With DD-PBE0 on HSE06 geometries, we obtain for Be on Ga's site next to interstitial H in beta-Ga2O3 [C2/m] (charge +1, spin 1/2, on the Ga site with 4 O at a mean 1.84 Å, about C1 symmetry, nucleus: Ga with 4 O at 1.82 to 1.87 Å, 3.36 Å from the atom with the most spin) an e²qQ/h for ⁶⁹Ga of 21.7 MHz and a spin-up minus spin-down electron count in the atom's Voronoi cell of -0.002 electrons.
Calculations on HCOOH adsorbed on CH₂CHCH₂-precovered Ru(0001) with 2.9 CH₂CHCH₂ per nm² (1.02 nm² cell) with rev-vdW-DF2 yield a minimum adsorbate–surface O–Ru distance of 2.22 angstrom, a r_max(O–C), adsorbate-internal bonds of 1.31 angstrom, a C–H bond distance in the adsorbate of 1.10 angstrom and an O–H bond distance in the adsorbate of 1.05 angstrom.
Calculations on Rh(PF₃)₂* on Si-terminated RhSi(011) (MnP prototype, b < a < c) at a preadsorbed Si coverage of 12.6 nm⁻² (1.58 nm² cell) with rev-vdW-DF2 (remark: the search may have missed a lower arrangement of the layer) yield an adsorbate net charge from Bader charge analysis of -0.63 e, a change in work function due to adsorption of 0.20 eV and a highest adsorbate normal-mode frequency (harmonic approximation) of 842 cm^-1.
With rev-vdW-DF2//r2SCAN+rVV10, we obtain for the etch step (*Ge)2(*GeF)GeF + H2O(g) → (*Ge)2GeF(OH) + *GeHF (H2O breaking the Ge-Ge dimer bond) on F-terminated Ge(100)-(2×1) (one F per dimer atom) (1.28 nm² cell) (remark: not checked against measurements) a reactant adsorption energy (negative if bound) of -0.63 eV and an energy of reaction (infinitely separated reactants to product) of -0.60 eV.
With rev-vdW-DF2, we obtain for the band of the symmetric Hf-Cl stretch of Cl bonded to Hf and In (mixed with the Hf-P stretch of P bonded to Hf and three In; one mode per cell) at the reacting site after the step HfCl4 → HfCl3* + Cl* on clean InP(110) (1.5 nm² cell) (remark: the product may have lower forms) an average length of the stretching bonds of 2.343 angstrom.
Calculations on t-phase HfO₂ (space group P42/nmc) with 3.12 cation% Ba and 3.12 cation% W (stress-free, one quasi-random Hf30BaWO64 cell) with HSE06 on r2SCAN+rVV10 geometries (remark: not checked against measurements; the tetragonal cell is distorted, and is tetragonal only on average) yield a calculated band gap (counting any defect levels) of 4.31 eV.
Calculations on C diffusion along the coherent interface of Rh(111) with Ru(0001) (matched at 1:1 surface cells, rotated by 0°, Ru strained by -0.6% and -0.6%) with RPBE (remark: the same calculation in r2SCAN missed its lab check; an idealized interface) yield an energy change on segregation from the lowest-energy site in bulk Rh (negative if energetically favourable) of -0.08 eV.
With DFT-PBEsol, we obtain for the band of the torsion of OH bonded to Hf (mixed with the motion of the slab's own bonds; one mode per cell) at the reacting site before the step O-H* + MoOCl4 → O-MoOCl3* + HCl on hydroxylated (1̄11) surface of monoclinic HfO₂ with 2.3 terminal OH/nm² and 2.3 bridging OH/nm² (1.3 nm² cell) (remark: such values missed their lab check in r2SCAN+rVV10; other bonds also changed, which the equation doesn't show; less sure, as it couples to atoms that were held) a harmonic vibrational wavenumber ν̃ of 553 cm^-1.
With harmonic transition-state theory on rev-vdW-DF2, we obtain for scission of surface-bound SiH₂(CH₃)₂ into surface-bound SiH₂CH₃ and CH₃ on W(110) (remark: this method missed its lab check on barriers; it probably has a faster way to split) a log10 of the forward rate constant in s⁻¹ at 200 °C of 8.6, a log10 of the forward rate constant in s⁻¹ at 300 °C of 9.4, a log10 of the forward rate constant in s⁻¹ at 400 °C of 9.9, a log10 kb (s⁻¹ per site, unit coverages) at 300 °C of 3.8 and a log10 of the reactive sticking coefficient at 300 °C of 0.0.
With RPBE on rescaled r2SCAN geometries, we obtain for a self-supporting film (orientation (110), thickness 5.08 nm) of cubic IrAl [Pm3̄m, No. 221] (24 atomic layers, 300 K, current along [001]) (remark: not checked against measurements) a conductance per unit width in the ballistic limit of 25.0 G₀/nm, an area-normalized ballistic conductance of 0.377 ×10¹⁵ S/m², a ballistic conductance per unit area normalised by its bulk value of 1.09 and a bulk-normalized conductivity (CRTA, same τ as bulk) of 0.871.
With RPBE//r2SCAN+rVV10, we obtain for the etch step H(g) → H (on the site's neighbour Ge), with the surface's Ge-Ge parted (the first reaction of H• near the Ge-Ge back bond of (*Ge)(*Si)GeH2; once the site has reacted with 1 H2) on (2×1) Si₀.₅Ge₀.₅(100) with one hydrogen atom chemisorbed on each atom of the surface dimers (near the site: one Ge that starts bonded to Si at 2.39, Ge at 2.43, Ge at 2.44 and Ge at 2.45 Å, 1.22 nm² cell) (remark: not checked against measurements; one random arrangement of the alloy) an energy of reaction (infinitely separated reactants to product) of -0.81 eV.
Calculations on an O vacancy with added H and F near the interface of GeO2 on Ge(001) (0.4 Å into the amorphous GeO2 from interface 1) with TASK (remark: one site in one model; one charge is only metastable; the same calculation in HSE06 missed its lab check) yield a Fermi energy relative to the Ge VBM at which charge states +2 and +1 are equally stable of 1.01 eV, a Fermi energy relative to the Ge VBM at which charge states +2 and 0 are equally stable of -0.27 eV and a Fermi energy relative to the Ge VBM at which charge states +1 and 0 are equally stable of -1.55 eV.
Calculations on the Be-H pair (Be(B)–Hᵢ) in c-BN (charge 0, atom: Be with 1 H at 1.40 Å and 3 N at 1.56 to 1.63 Å, part of the defect) with HSE06 ΔSCF on r2SCAN geometries (remark: such values missed their lab check, which had only other elements) yield a Be 1s core-level shift with respect to Be_B in the -1 charge state of 2.06 eV.
Calculations on gaseous InCl2(NSi2H6) (name: dichloro(disilylamido)indium) with binary-encounter-Bethe (BEB) theory on G0W0 levels//ωB97X-D3(BJ) (remark: this method missed its lab check) yield a peak total electron-impact ionisation cross-section of 21.0 Å².
With one-shot HSE06 on r2SCAN+rVV10 orbitals and geometries, we obtain for an unsupported (112) nanosheet comprising 8 cationic layers of t-Hf₀.₅Zr₀.₅O₂ (P42/nmc) (indexed on a 3.6 × 3.6 × 5.2 Å cell, Hf and Zr in alternate planes, with 1 HCl taken up on each face per 37 Å² cell) (remark: not checked against measurements; it may have no barrier to the lower form; only metastable) a γ_surf (mean of both faces, relative to the crystal and free HCl at 0 K) of 0.48 J/m² and an energy with respect to the bulk monoclinic (P21/c) phase and isolated HCl at 0 K of 262.4 meV per cation.
With PBE0-D3(BJ)/SMD//B3LYP-D4, we obtain for the cleavage by aqueous H₃PO₄ of the P–O bond in the PSG cluster model PO(OH)₂-OPO(OH)₂ (3 further explicit waters, etchant at 1 mol/L, an alternative to the lowest path found, associative path) (remark: this method missed its lab check) a ΔG‡(25 °C, largest rise from reactants or any earlier minimum) of 115.4 kJ mol⁻¹.
Calculations on the Mn-Si pair (MnGa–SiGa) in GaN (charge +1, spin 2, about Cs symmetry, nucleus: N with 1 Mn at 1.94 Å and 3 Ga at 1.95 to 1.98 Å, 1.94 Å from the atom with the most spin) with DFT-HSE06 yield a smallest-magnitude principal value of the ¹⁴N hyperfine tensor of -0.87 MHz, a ¹⁴N HFC principal value Aii (second largest in magnitude) of -1.01 MHz, a ¹⁴N hyperfine A-tensor eigenvalue with the largest absolute value of -5.10 MHz and a core-polarization contribution to the ¹⁴N isotropic hyperfine coupling constant of 0.98 MHz.
With r2SCAN ΔSCF on r2SCAN+rVV10 geometries, we obtain for a surface O atom (bonded to H and 3 La; donating an H bond to O; 0.8 Å below the adsorbate-free surface's top heavy atom) beside reacted HCOOH (split into CHO2 (on La) and H (on O)) on hydroxylated hexagonal La2O3(0001), with 10.0 OH per nm² (coverage 0.83 per nm²) (remark: its lab check passed, but had no case like this; one of several forms of this termination; the surface is metastable, as it has a lower form; the substrate's O line converged slowly; other products may be lower) an O 1s BE shift from the substrate line (initial-state part only) of 0.66 eV.
With DFT-r2SCAN, we obtain for vacancy-compensated Ba-doped Pca2₁ Hf₀.₅Zr₀.₅O₂, Ba on 3.12% of cation sites and vacancies on 1.56% of O sites ((111) film at +1% biaxial strain, one quasi-random Zr16Hf15BaO63 cell, uniform polarization reversal with oxygen crossing the cation planes, through Pbcm) (remark: the same calculation in r2SCAN+rVV10 missed its lab check; real films switch at far lower fields) an ideal coercive field from the steepest point of the switching energy profile, forward of 17.4 MV/cm and an Ec,int from the path's maximum slope, backward direction of 16.2 MV/cm.
With r2SCAN+rVV10, we obtain for the band of the N-H stretch of NH bonded to two Si (one mode per cell) at the reacting site before the step N-H* + Hf(NMe2)4 → N-Hf(NMe2)3* + HNMe2 on amorphous Si₃N₄ slab bearing 4.3 NH₂ and 4.3 NH per square nanometer of surface (1.2 nm² cell) (remark: such values missed their lab check in r2SCAN+rVV10; one small patch, and a learned potential made the glass) a harmonic vibrational wavenumber ν̃ of 3553 cm^-1, a band position with Morse anharmonic correction of 3394 cm^-1 and a harmonic frequency with H replaced by D of 2599 cm^-1.
With PBEsol on HSE06 geometries, we obtain for the C-O pair (CN–ON) in AlN (charge -1, spin 1/2, about Cs symmetry, nucleus: N with 4 Al at 1.87 to 1.90 Å, 1.9 Å from the atom with the most spin, mean of 2 alike) (remark: this charge is never the stable one) a ¹⁴N Fermi contact hyperfine constant of 29.7 MHz, a dipolar hyperfine coupling T of ¹⁴N (A∥ = A_iso + 2T) of 1.56 MHz and a spin-up minus spin-down electron count in the atom's Voronoi cell of 0.046 electrons.
Calculations on the removal of one surface atom as AlF3(g) on originally bare (0001) face of alpha-Al₂O₃ after uptake of 7.3 HF molecules per square nanometer (1.37 nm² cell) with r2SCAN+rVV10 (remark: not checked against measurements; a rebuilt layer, which a real surface needn't reach; an upper bound) yield an E_removal (easiest site found, any ligands from the surface) of 4.15 eV.
Calculations on the reaction Ni(CH2CHCH2)2* → Ni(CH2CHCH2)(CH2CCH2)* + H* on Si-terminated NiSi2(111) precovered with 2.6 N(CH3)2 per nm² (1.15 nm² cell) with harmonic transition-state theory on RPBE//rev-vdW-DF2 (remark: the barrier may be too low, as DFT didn't follow the whole path; may be too fast, as any rise to the separated fragments isn't counted; the reactant is unbound in this method, so this means little) yield a log10 of the forward rate constant in s⁻¹ at 200 °C of -0.3, a log10 of the forward rate constant in s⁻¹ at 300 °C of 2.3 and a log10 of the forward rate constant in s⁻¹ at 400 °C of 4.0.
Calculations on an O atom (neighbours Ga at 1.88 Å (which has 6 O), In at 2.20 Å (5 O), In at 2.25 Å (6 O), In at 2.26 Å (6 O); 2.52 Å from the defect) at interstitial H (charge -1; as H on metal; nearest metals In at 1.8 Å, In at 1.9 Å, In at 3.0 Å, In at 3.1 Å and In at 3.1 Å) in a-In-Ga-O (cation ratio In:Ga = 3:1) with HSE06 ΔSCF on r2SCAN geometries (remark: not checked against measurements; a learned potential made the glass; usually not the lowest form at this charge; without the cell's charged background, about 0.2 eV higher per unit of positive charge) yield a XPS chemical shift ΔEb of the O 1s level relative to its mean in the defect-free film of -0.47 eV.
With PBEsol on HSE06 geometries, we obtain for the F-N pair (FO–NO) in C-type Y₂O₃ (charge +1, spin 1/2, about C1 symmetry, nucleus: Y with 5 O at 2.21 to 2.32 Å and 1 N at 2.48 Å, 2.48 Å from the atom with the most spin) a spin-up minus spin-down electron count in the atom's Voronoi cell of 0.031 electrons.
Calculations on the reaction InMe3 → InMe2* + Me* (dissociative adsorption) on m-ZrO₂(1̄11) surface, adsorbate-free (1.33 nm² cell) with r2SCAN+rVV10 yield a new In-O bond length in the product of 2.14 angstrom and a new C-Zr bond length in the product of 2.27 angstrom.
Calculations on an In atom (neighbours O at 2.14, 2.16, 2.20, 2.21, 2.26 and 2.27 Å; nearest metal In at 3.04 Å; 3.78 Å from the defect) at an O vacancy holding one H (charge 0; as H on metal; the missing O was bonded to 3 In; nearest metals In at 2.0 Å, In at 2.1 Å, In at 2.1 Å, Ga at 3.5 Å and In at 3.8 Å) in amorphous oxide with a metal composition of In:Ga:Zn = 3:1:1 with LAK on r2SCAN geometries (remark: not checked against measurements; a learned potential made the glass; it may ionize in a larger cell; the isotropic part lacks core polarization; this form is never the stable one in HSE06) yield an a_iso(¹¹⁵In) of 94.0 MHz, a principal value of A(¹¹⁵In) with the smallest magnitude of 92.0 MHz, a ¹¹⁵In hyperfine coupling tensor principal component (intermediate in magnitude) of 92.0 MHz and a principal ¹¹⁵In hyperfine coupling constant of greatest magnitude of 98.0 MHz.
Calculations on tetragonal (P42/nmc) ZrO2 with Mg on 3.12% of the cation sites, compensating vacancies on 1.56% of the O sites and uncompensated vacancies on 3.12% of the O sites (stress-free, one quasi-random Zr31MgO61 cell) with r2SCAN+rVV10 (remark: this method missed its lab check) yield a mean strain-clamped static permittivity, electronic plus ionic of 47.3, a lowest eigenvalue of the clamped static dielectric tensor of 19.9, a median principal value of the static relative permittivity tensor, constant strain of 58.0 and a highest principal static k value at fixed strain of 64.1.
Calculations on vanadium on the Zn site in ZnO (charge +1, spin 1, about C3v symmetry, nucleus: O with 4 Zn at 1.97 to 2.01 Å, 3.15 Å from the atom with the most spin) with DFT-HSE06 yield a smallest-magnitude principal value of the ¹⁷O hyperfine tensor of 0.33 MHz, a ¹⁷O HFC principal value Aii (second largest in magnitude) of 0.33 MHz, a largest-magnitude principal value of the ¹⁷O hyperfine tensor of -0.60 MHz and an A_iso^core(¹⁷O) of -0.03 MHz.
With ωB97M-V/SMD//B3LYP-D4 with no outer waters, we obtain for the aqueous conversion of [Zr(C6H5O3)(OH)(H2O)4]²⁺ (pentagonal bipyramidal, singlet, ligand bound by 1 carbonyl O and 1 phenolic O) to [Zr(C6H5O3)(OH)(H2O)5]²⁺ (dodecahedral, singlet, ligand bound by 1 carbonyl O and 1 phenolic O) (balanced by liquid water; ligand, in any protonation state: maltolate) (remark: not checked against measurements) a standard-state Gibbs free energy change (25 °C) of 15.7 kJ mol⁻¹.
Calculations on the elementary step MoOCl₄(ads) + H(ads) → MoOCl₃(ads) + HCl(ads) on tetragonal MoSi₂(110) (Mo/Si termination) with RPBE//rev-vdW-DF2 (remark: this method puts whole depositions too far uphill) yield a reaction energy for separately adsorbed reactants and products of 0.39 eV.
Calculations on a shorted capacitor of wurtzite AlN (0001) between Ru(0001) electrodes (8 cation planes thick, hcp Ru strained to fit the film, abrupt single-domain model, with 1 N added for each outermost cation at its top interface, polarized toward the top interface) with HSE06 band edges on the r2SCAN+rVV10 line-up (remark: this method missed its lab check) yield an electron injection barrier at the electrode from which the polarization points away of 3.23 eV, an n-type Schottky barrier with polarisation pointing towards the interface of 3.31 eV, a hole barrier Φh at the interface with negative bound polarization charge of 2.44 eV and a φBp at the interface where P points from the film into the electrode of 2.36 eV.